Within LAK, MnVO$_{4}$ (space group #65) is found to have a DOS within ~0.2 eV of E$_{F}$ of 0.249 states/eV per atom, a spin polarisation near the Fermi level of 99.98 % and a largest single-site spin moment (m$_{max}$) of 3.083 Bohr magnetons.
D022 TaGa$_{3}$ (at a pressure of 3 GPa) was studied in PBEsol, where its DOS within ~0.2 eV of E$_{F}$ equals 0.193 states/eV per atom.
ScBi$_{2}$RuO$_{6}$ (space group #146) was studied in r2SCAN, where its DOS within ~0.2 eV of E$_{F}$ equals 0.399 states/eV per atom, its spin polarisation near the Fermi level equals -99.99 % and its largest single-site spin moment (m$_{max}$) equals 0.807 Bohr magnetons.
Within optB88-vdW, Ru$_{2}$CuAl$_{6}$ (space group #12) (at a pressure of 10 GPa) is found to have a DOS within ~0.2 eV of E$_{F}$ of 0.199 states/eV per atom.
Within PBE, B2 RhAl is found to have a DOS within ~0.2 eV of E$_{F}$ of 0.287 states/eV per atom, an average Fermi velocity of 5.500 10⁵ m/s, a Hill shear modulus of 91.14 GPa, a Young's modulus E in the Hill approximation of 236.7 GPa, a total energy with respect to the P3m1 structure of -694.9 meV/atom and a Hill-averaged Poisson ratio of 0.298.
Within rev-vdW-DF2, CrMoN$_{3}$F$_{3}$ (space group #8) is found to have a DOS within ~0.2 eV of E$_{F}$ of 0.208 states/eV per atom, a spin polarisation near the Fermi level of 43.26 % and a largest single-site spin moment (m$_{max}$) of 1.041 Bohr magnetons.
Within r2SCAN, IrCuAl (space group #12) is found to have a DOS within ~0.2 eV of E$_{F}$ of 0.485 states/eV per atom.
Within LDA, TaNbP2 (space group Pmm2) (+5.4% shear strain between [001] and [010]) is found to have a DOS within ~0.2 eV of E$_{F}$ of 0.204 states/eV per atom.
CoPtAl$_{2}$ (space group #123) (ε$_{biax}$ = +2% in the (001) plane, all other strains zero) was studied in optB86b-vdW, where its DOS within ~0.2 eV of E$_{F}$ equals 0.358 states/eV per atom, its average Fermi velocity equals 6.317 10⁵ m/s, its spin polarisation near the Fermi level equals 21.94 % and its largest single-site spin moment (m$_{max}$) equals 0.770 Bohr magnetons.
Mg$_{2}$AuGe (space group #216) was studied in PBE+D3, where its DOS within ~0.2 eV of E$_{F}$ equals 0.504 states/eV per atom and its average Fermi velocity equals 8.165 10⁵ m/s.
Within PBE, rock-salt LaSe is found to have a DOS within ~0.2 eV of E$_{F}$ of 0.633 states/eV per atom and an average Fermi velocity of 6.512 10⁵ m/s.
SrSnBi$_{2}$ (space group #139) was studied in PBE, where its DOS within ~0.2 eV of E$_{F}$ equals 0.606 states/eV per atom.
Within WC, CaCu5-type LaNi$_{5}$ (at a pressure of 16 GPa) is found to have a DOS within ~0.2 eV of E$_{F}$ of 1.126 states/eV per atom.
TiVO$_{4}$ (space group #65) was studied in r2SCAN, where its DOS within ~0.2 eV of E$_{F}$ equals 0.437 states/eV per atom, its spin polarisation near the Fermi level equals 100 % and its largest single-site spin moment (m$_{max}$) equals 1.039 Bohr magnetons.
Within PBE+D3(BJ), TaWS$_{2}$Se$_{2}$ (space group #156) (+1.5% (0001) biaxial strain) is found to have a DOS within ~0.2 eV of E$_{F}$ of 0.430 states/eV per atom, an energy difference ΔE with respect to the unstrained lattice of 6.344 meV/atom and a ⟨σ$_{∥}$⟩ (tension positive) of 3.529 GPa.
Within r2SCAN, Nb$_{4}$AsP$_{3}$ (space group #5) (ε$_{biax}$ = +2.25% in the (010) plane, all other strains zero) (remark: doubtful) is found to have a DOS within ~0.2 eV of E$_{F}$ of 0.113 states/eV per atom.
Within r2SCAN, TaTiCN (space group #123) (+5.4% shear, axes [001] and [100]) is found to have a DOS within ~0.2 eV of E$_{F}$ of 0.333 states/eV per atom, an average Fermi velocity of 8.250 10⁵ m/s, an energy difference ΔE with respect to the unstrained lattice of 16.36 meV/atom and a shearing stress of 9.477 GPa.
PtNi$_{3}$Si$_{4}$ (space group #6) (uniaxial strain ε = +1.5% along [010]) was studied in PBE, where its DOS within ~0.2 eV of E$_{F}$ equals 0.289 states/eV per atom, its energy difference ΔE with respect to the unstrained lattice equals 1.100 meV/atom and its tension-positive uniaxial stress equals 1.861 GPa.
LaPt$_{5}$ (space group #191) (+1.8% shear, axes [1$\bar{1}$00] and [11$\bar{2}$0]) was studied in PBE (remark: doubtful), where its DOS within ~0.2 eV of E$_{F}$ equals 0.745 states/eV per atom.
Within PBEsol, Heusler MoCo$_{2}$Si is found to have a DOS within ~0.2 eV of E$_{F}$ of 1.676 states/eV per atom, an average Fermi velocity of 1.692 10⁵ m/s and a spin polarisation near the Fermi level of -28.62 %.
Mo$_{5}$As$_{4}$ (space group #87) was studied in PBE, where its DOS within ~0.2 eV of E$_{F}$ equals 0.460 states/eV per atom.
Hf$_{5}$Nb$_{3}$ (space group #6) (at a pressure of 15 GPa) was studied in WC, where its DOS within ~0.2 eV of E$_{F}$ equals 1.033 states/eV per atom.
PtAl$_{3}$ (space group #123) (lattice parameters set to CuAl$_{3}$ values) was studied in PBEsol, where its DOS within ~0.2 eV of E$_{F}$ equals 0.311 states/eV per atom.
Within LDA, Ti$_{3}$Pb (space group #194) is found to have a DOS within ~0.2 eV of E$_{F}$ of 1.129 states/eV per atom.
Within LDA, NbSeTe (space group #164) (lattice parameters set to MoSeTe values) is found to have a DOS within ~0.2 eV of E$_{F}$ of 1.181 states/eV per atom.
Within r2SCAN, Cu$_{4}$In$_{3}$Sn (space group #25) (uniaxial strain ε = +1.2% along [001]) is found to have a DOS within ~0.2 eV of E$_{F}$ of 0.300 states/eV per atom and a tension-positive uniaxial stress of 1.243 GPa.
WMoGeSi$_{3}$ (space group #38) (uniaxial strain ε = -1.5% along [010]) was studied in PBE (remark: doubtful), where its DOS within ~0.2 eV of E$_{F}$ equals 0.117 states/eV per atom.
A 2D sheet of TiSnS$_{2}$Se$_{2}$ (both in-plane lattice constants changed by +1%) was studied in PBE, where its DOS within ~0.2 eV of E$_{F}$ equals 0.159 states/eV per atom.
TaNbN (space group #8) was studied in PBEsol, where its DOS within ~0.2 eV of E$_{F}$ equals 0.365 states/eV per atom.
Within optB88-vdW, KLaRu$_{2}$O$_{6}$ (space group #44) is found to have a DOS within ~0.2 eV of E$_{F}$ of 0.531 states/eV per atom, a spin polarisation near the Fermi level of -14.32 % and a largest single-site spin moment (m$_{max}$) of 1.168 Bohr magnetons.
MoRu (space group #187) (-3.6% (0001) biaxial strain) was studied in PBEsol, where its DOS within ~0.2 eV of E$_{F}$ equals 0.757 states/eV per atom, its average Fermi velocity equals 6.065 10⁵ m/s, its energy difference ΔE with respect to the unstrained lattice equals 83.20 meV/atom and its ⟨σ$_{∥}$⟩ (tension positive) equals -27.64 GPa.
face-centered cubic Pt was studied in r2SCAN, where its DOS within ~0.2 eV of E$_{F}$ equals 1.790 states/eV per atom, its average Fermi velocity equals 4.207 10⁵ m/s, its Hill shear modulus equals 48.45 GPa, its Young's modulus E in the Hill approximation equals 137.0 GPa, its C11 equals 318.1 GPa and its C12 equals 239.5 GPa. Measurements on Pt (Fm-3m) find a shear modulus of 63 GPa, a Young's modulus of 168 GPa (isotropic), a C11 of 347 GPa (fcc) and a C12 of 251 GPa (cubic, single crystal, 298 K).